{"formula": "Ag1 K1 Te1", "sg": "No. 194", "xc": "r2SCAN+rVV10", "net magnetic moment μ [μB per atom]": 0.0}
{"formula": "Cs2 I6 Li1 Lu1", "sg": "No. 225", "xc": "DFT-r2SCAN", "formation energy [eV atom⁻¹]": -1.6}